[harmonic transition-state theory on optB88-vdW//rev-vdW-DF2] reaction Ru(dmbd)(CO)* → Ru(dmbd)* + CO* on Ru/Si-terminated CsCl-type RuSi(110), dmbd: 2,3-dimethylbutadiene (remark: the same calculation in rev-vdW-DF2 missed its lab check on barriers): log10 k_fwd (s⁻¹) at 200 °C = 6.8, log10 k_fwd (s⁻¹) at 300 °C = 7.8, log10 k_fwd (s⁻¹) at 400 °C = 8.6, log10 of the reverse reaction rate per site in s⁻¹ at unit coverages and 300 °C = 8.0
[HSE06 on r2SCAN geometries] a-In–Ga–Zn–O with cation ratio In:Ga:Zn = 2:1:2, Zn atom (bonded to 5 O; to 4 O without the defect; 3.84 Å from the defect) at interstitial H (charge +1; as a hydroxyl; nearest metals In at 2.5 Å, Ga at 2.7 Å, In at 2.7 Å, In at 2.9 Å and Ga at 2.9 Å) (remark: such values missed their lab check; a learned potential made the glass): C_Q (e²qQ/h) of ⁶⁷Zn = 16.9 MHz
[HSE06-D3(BJ)//r2SCAN+rVV10] β-Si3N4(0001) with 6.0 OH and 6.0 NH per nm², etch step (*N)2(*NH)SiF + HF(g) + HF(g) → (*N)2SiF2···*NH2 + HF(g) (HF adding across the Si-N back bond (to *NH), with a second HF as the proton's relay), 1.50 nm² cell (remark: not checked against measurements; the surface is metastable, as it has a lower form): co-adsorption energy of the two reactant molecules (negative if bound) = -1.00 eV, reaction energy ΔEr (free reactants → free products) = 0.35 eV, energy change on forming the adsorbed products from the separated reactants = -0.25 eV, desorption energy E_des of the volatile product = 0.60 eV
[r²SCAN] Ge, substitutional O, charge state -2, O relaxed off-center, resembling an interstitial–vacancy pair (remark: rough, as its electronic state depends on the k-points; rough, as an atom is too loosely held to be harmonic; sensitive to a small gap between the defect's levels): on-site spring constant k_min of oxygen in the most compliant direction = 0.5 eV/Å², middle eigenvalue of the on-site force-constant matrix of O = 3.1 eV/Å², on-site force constant of O along the stiffest direction = 29.1 eV/Å²
[r²SCAN] amorphous In-Ga-Zn oxide (In:Ga:Zn = 3:1:2), O atom (bonded to 1 In and 2 Zn; 3.45 Å from the defect) at an O vacancy (charge +2; the missing O was bonded to 1 In, 1 Ga and 2 Zn; nearest metals Ga at 1.9 Å, In at 2.4 Å, Zn at 2.4 Å, Zn at 2.9 Å and Zn at 3.0 Å) (remark: not checked against measurements; a learned potential made the glass; includes a lasting rearrangement of the glass; without the cell's charged background, about 0.2 eV higher per unit of positive charge; with the core hole its sign may differ): initial-state O 1s core-level binding energy shift relative to the O average in the defect-free film = -0.56 eV, ΔEB(O 1s, initial state) with respect to the same site in the defect-free cell = -0.11 eV
[r2SCAN-D4//ωB97X-D3(BJ)] process Ru(O)H(g) + e⁻ → RuO(g) + H⁺(g) + 2e⁻ (remark: not checked against measurements): thermodynamic energy threshold E_thr at 0 K = 16.42 eV
[r²SCAN] (101̄1) boundary between twin-related grains of WC in the WC crystal structure (remark: not checked against measurements): work of separation = 5.95 J m-2
[RPBE at r2SCAN's lattice] InGaZnO₄ (#10), N atom occupying an O lattice site neighboring a N atom occupying an O lattice site, Ga and Zn ordered in rows, charge +1, Ci but nearly C2h symmetry, local vibrational mode: the 2nd highest of 3 found about its light atoms (remark: its lab check passed, but had no case like this; the defect has a further local mode, which wasn't calculated): harmonic vibrational frequency = 756 cm-1
[PBE0-D3(BJ)//ωB97X-D3(BJ)] TiF₃(NH₂) → TiF₃ + NH₂ (gas phase) (remark: not checked against measurements): D_0 = 3.45 eV
[harmonic transition-state theory on r2SCAN+rVV10//rev-vdW-DF2] the reaction Ni(CO)4* → Ni(CO)3* + CO* on Al/Ni-terminated NiAl(110) precovered with 2.1 C2H5 per nm², 0.94 nm² cell (remark: the same calculation in rev-vdW-DF2 missed its lab check on clean surfaces' barriers; no saddle was found on the path; may be too fast, as any rise to the separated fragments isn't counted): log10 of the reactive sticking probability at 300 °C, assuming no blocking by the layer = 0.0
[PBE0-D3(BJ) on a saddle from the learned potential OrbMol-v2] vapor-phase conversion of Nb(CH₃)₃Cl₂ and SiH₃ into Nb(CH₃)₃Cl and SiH₃Cl by an abstraction mechanism (remark: not checked against measurements; DFT didn't confirm this saddle): E_elec(TS) − E_elec(separated reactants) on the doublet surface = -59.7 kJ mol⁻¹
[r2SCAN+rVV10 on rescaled r2SCAN geometries] Hf (#194), N trapped at a vacancy, vacancies in thermal equilibrium, N₂ partial pressure of 1 bar, neglecting compound formation (remark: not checked against measurements; a site further from the vacancy may bind it more; beyond the dilute limit, so only a formal value): common logarithm of the equilibrium N-to-host atom ratio in solid solution at 100 °C = 13.7, common logarithm of the equilibrium N-to-host atom ratio in solid solution at 400 °C = 6.0, common logarithm of the equilibrium N-to-host atom ratio in solid solution at 800 °C = 2.5